Crystal  Case  Theory  Remark  Result
CCH2CHC(a) → CCHCHC(a) + H(a) on the Ir(211) facet  -  optB88-vdW//rev-vdW-DF2  not checked against measurements  reaction energy for separately adsorbed reactants and products -0.15 eV
gaseous BMe2(tBu)  -  PBE0-D3(BJ)  -  μ 0.14 D; energy of the highest-lying occupied molecular orbital -7.66 eV; calculated ΔE_HOMO-LUMO 7.38 eV; zero-point vibrational energy (ZPVE) 520.4 kJ/mol; standard-state entropy at 298 K 407 J/(mol K); ω of the strongest IR band (harmonic) 1325 1/cm
Ru(0001) (clean surface)  (ethylcyclopentadienyl)(pyrrolyl)ruthenium adsorbed on a full inhibitor layer of acetic acid (bound by AcOH → C2H3O2* + ½ H2; 7.6 per nm²), less one molecule per cell,, 1.57 nm² cell, gas at 10 Pa  transition-state theory on rev-vdW-DF2//r2SCAN+rVV10  not checked against measurements; with estimated vibrations  log10(θ) at adsorption-desorption equilibrium for the intact molecule, 250 °C, reactions ignored -9.9
gas-phase electron-impact dissociative ionization WF(NH2) + e⁻ → NH2⁺ + WF + 2e⁻  -  CCSD(T)//ωB97X-D3(BJ)  not checked against measurements; a ground state's spin is unsure  thermochemical threshold at 0 K 15.57 eV